First-principles data

Task: estimate the r²SCAN result for Re substituting for Pt (10-fold site) in Pt3Ge2 (Cmcm) (16.7% Re).
Answer: density of states within about 0.4 eV of the Fermi energy 0.454 states/eV per atom

Q: What does HSE06 give for tetragonal Ru₆RhAl₇ (P4/mmm, no. 123)?
A: The density of states within about 0.4 eV of the Fermi energy is 0.532 states/eV per atom, the GH is 123.5 GPa, the E_Hill is 313.0 GPa, the C11 is 372.6 GPa, the C12 is 146.8 GPa and the C13 is 151.7 GPa.

Q: What does r²SCAN give for Al replacing Ga (4-fold site) in tetragonal BaAu₂Ga₂ (P4/nmm, no. 129) (substituted fraction x = 1/16)?
A: The density of states within about 0.4 eV of the Fermi energy is 0.517 states/eV per atom.

Task: estimate the r²SCAN result for Ti replacing Sc (site 2 of 2) in monoclinic Sc₆AsS₅ (C2/m, no. 12) (4.17% Ti doping).
Answer: density of states within about 0.4 eV of the Fermi energy 0.496 states/eV per atom

Task: estimate the PBEsol result for Ni replacing Ru (site 1 of 4) in tetragonal Ta₃NbRu₄ (P4/mmm, no. 123) (6.25% Ni doping).
Answer: density of states within about 0.4 eV of the Fermi energy 0.854 states/eV per atom

Q: What does HSE06 give for tetragonal CaAgAl₆ (P4/mmm, no. 123)?
A: The density of states within about 0.4 eV of the Fermi energy is 0.209 states/eV per atom.

Task: estimate the HSE06 result for Nb replacing Co in trigonal Co₂AlSi₂ (P-3m1, no. 164) (substituted fraction x = 1/12).
Answer: density of states within about 0.4 eV of the Fermi energy 0.181 states/eV per atom

Q: What does r2SCAN+rVV10 give for tetragonal FeNi₂W (P4/mmm, no. 123)?
A: The density of states within about 0.4 eV of the Fermi energy is 0.741 states/eV per atom.

Task: estimate the PBEsol result for tetragonal Cu₂FeSnS₄ (P-42m, no. 111).
Answer: density of states within about 0.4 eV of the Fermi energy 0.401 states/eV per atom and largest local magnetic moment (spin contribution) 3.047 Bohr magnetons

Task: estimate the LDA result for monoclinic NpSi₂ (C2/c, no. 15).
Answer: density of states within about 0.4 eV of the Fermi energy 1.923 states/eV per atom and largest local magnetic moment (spin contribution) 3.249 Bohr magnetons

Task: estimate the PBEsol result for a neutral Al vacancy (site 1 of 3) in Ba2Ag3ZnAl4 (P-4m2) (30-atom cell).
Answer: density of states within about 0.4 eV of the Fermi energy 0.603 states/eV per atom

Task: estimate the MS-PBEl result for the neutral Ni vacancy in tetragonal Mg₄RhNi (P4/mmm, no. 123) (24 atoms/cell).
Answer: density of states within about 0.4 eV of the Fermi energy 0.410 states/eV per atom

Q: What does HISS give for the neutral La vacancy (next to 3 As, 3 Ge and 8 La) in trigonal La₁₀Ge₃As₃ (P31m, no. 157) (48 atoms/cell)?
A: The density of states within about 0.4 eV of the Fermi energy is 0.705 states/eV per atom.

Q: What does v2-sregTM give for Hf substituting for Ti in TiIr2Ga (P4/mmm) (1 in 8)?
A: The density of states within about 0.4 eV of the Fermi energy is 0.454 states/eV per atom.

Task: estimate the r²SCAN result for tetragonal Fe₄Ni₅PtCu₂ (I4/mmm, no. 139).
Answer: density of states within about 0.4 eV of the Fermi energy 0.670 states/eV per atom, spin polarization ratio near the Fermi energy -57.32 % and largest local magnetic moment (spin contribution) 2.934 Bohr magnetons

Task: estimate the MS0 result for trigonal TiSi₂NbC₄ (P3m1, no. 156).
Answer: density of states within about 0.4 eV of the Fermi energy 0.253 states/eV per atom

Q: What does PBEsol give for Zn substituting for Cu in CuSbF6 (P-31c) (1 in 6)?
A: The density of states within about 0.4 eV of the Fermi energy is 0.202 states/eV per atom.

Q: What does PBEsol give for neutral antisite Si on the Pt sublattice (site 2 of 3) in orthorhombic Ca₂ScPt₄Si₃ (C222, no. 21) (30 atoms/cell)?
A: The density of states within about 0.4 eV of the Fermi energy is 0.521 states/eV per atom.

Task: estimate the PBEsol result for In replacing Co in cubic Ba₂UCoO₆ (Fm-3m, no. 225) (substituted fraction x = 1/4) (remark: doubtful).
Answer: density of states within about 0.4 eV of the Fermi energy 0.521 states/eV per atom and spin polarization ratio near the Fermi energy -49.85 %

Task: estimate the LDA result for tetragonal CoNiMn₂ (P4/mmm, no. 123).
Answer: density of states within about 0.4 eV of the Fermi energy 1.013 states/eV per atom, spin polarization ratio near the Fermi energy 23.66 % and largest local magnetic moment (spin contribution) 3.066 Bohr magnetons

Q: What does HSE06 give for neutral antisite Pd on the Cu sublattice (site 2 of 3) in tetragonal Sr₂PdCu₄Sb₃ (P-4m2, no. 115) (30 atoms/cell)?
A: The density of states within about 0.4 eV of the Fermi energy is 0.260 states/eV per atom.

Q: What does HSE06 give for neutral antisite Ru on the Ni sublattice in tetragonal RuPt₂NiAl₄ (I4/mmm, no. 139) (32 atoms/cell)?
A: The density of states within about 0.4 eV of the Fermi energy is 0.216 states/eV per atom.

Task: estimate the HSE06 result for Ni replacing Pd in tetragonal Ca₃PdAg₂ (P4/mmm, no. 123) (substituted fraction x = 1/4).
Answer: density of states within about 0.4 eV of the Fermi energy 0.477 states/eV per atom

Q: What does HISS give for Ti replacing Sc in orthorhombic ScFe₂CP (Cmcm, no. 63) (substituted fraction x = 1/6)?
A: The density of states within about 0.4 eV of the Fermi energy is 0.270 states/eV per atom.

Q: What does HISS give for Ti3Nb2Al2C3 (R-3m)?
A: The density of states within about 0.4 eV of the Fermi energy is 0.254 states/eV per atom.

Q: What does r²SCAN give for La3Al4Si6 (P-3m1)?
A: The density of states within about 0.4 eV of the Fermi energy is 0.329 states/eV per atom.

Q: What does HSE06 give for hexagonal Y₃InO (P6₃/mmc, no. 194)?
A: The density of states within about 0.4 eV of the Fermi energy is 0.750 states/eV per atom, the GH is 48.51 GPa, the E_Hill is 119.2 GPa, the C11 is 143.5 GPa, the C12 is 43.70 GPa and the C13 is 35.01 GPa.

Q: What does r2SCAN+SOC give for Ba6Ga5N (R-3c)?
A: The density of states within about 0.4 eV of the Fermi energy is 0.453 states/eV per atom.

Task: estimate the r²SCAN result for the neutral Sn vacancy in monoclinic In₅Sn₂ (C2/m, no. 12) (28 atoms/cell).
Answer: density of states within about 0.4 eV of the Fermi energy 0.451 states/eV per atom

Task: estimate the HSE06 result for cubic Fe (Fm-3m, no. 225) (remark: doubtful).
Answer: density of states within about 0.4 eV of the Fermi energy 0.913 states/eV per atom

Q: What does HSE06 give for Sc replacing Y (8-fold site) in hexagonal Y₅Ge₃ (P6₃/mcm, no. 193) (substituted fraction x = 1/20)?
A: The density of states within about 0.4 eV of the Fermi energy is 0.423 states/eV per atom.

Q: What does r2SCAN+SOC give for monoclinic BaRh₂Ga₅ (C2/m, no. 12)?
A: The density of states within about 0.4 eV of the Fermi energy is 0.434 states/eV per atom.